Q: What does r2SCAN give for the (010) surface of BaAg5Zn2 (Immm) (3.8 Å film)?
A: The γ<sub>surf</sub> is 0.87 J/m².

Q: What does r2SCAN give for Hf substituting for Ca in CaLaIr (Pnma) (1 in 8)?
A: The energy of substitution is 0.52 eV.

Task: estimate the mBEEF result for Sc at the Zr position in tetragonal ZrPt<sub>5</sub>Sb (P4/mmm) (site fraction 1/4) (remark: doubtful: it includes the strain energy of another functional's geometry).
Answer: energy of substitution -0.28 eV

Q: What does r²SCAN+D3(BJ) give for Bi at the Ti position in CdI2-type TiTe<sub>2</sub> (site fraction 1/9)?
A: The energy of substitution is 2.83 eV.